Q: What does r²SCAN on HSE06 geometries give for the (B_Al–Ga_Al) defect complex in aluminum nitride AlN (charge +1, spin 1/2, about C1 symmetry, nucleus: N with 3 Al at 1.88 to 1.90 Å, with the most spin) (remark: in a test radical the isotropic part was over 25% off the all-electron value)?
A: The isotropic ¹⁴N hfcc is 47.0 MHz and the ¹⁴N anisotropic hyperfine constant b (A∥ = a + 2b) is 36.4 MHz.

Q: What does PBEsol on HSE06 geometries give for Rh_Ga in gallium nitride GaN (charge +1, spin 1/2, about C1 symmetry, nucleus: N with 3 Ga at 1.94 to 1.98 Å and 1 Rh at 2.00 Å, 2.0 Å from the atom with the most spin)?
A: The isotropic ¹⁴N hfcc is 18.1 MHz, the ¹⁴N anisotropic hyperfine constant b (A∥ = a + 2b) is 7.78 MHz, the ¹⁴N NQCC is 0.86 MHz and the local spin population from Voronoi analysis is 0.156 electrons.

Task: estimate the DD-PBE0 on HSE06 geometries result for a vanadium-for-B substitution in cubic BN (charge -1, spin 3/2, about C3v symmetry, nucleus: N with 4 B at 1.53 to 1.57 Å, 4.03 Å from the atom with the most spin, mean of 3 alike).
Answer: isotropic ¹⁴N hfcc 4.29 MHz, ¹⁴N anisotropic hyperfine constant b (A∥ = a + 2b) 0.17 MHz, ¹⁴N NQCC -0.53 MHz and local spin population from Voronoi analysis 0.009 electrons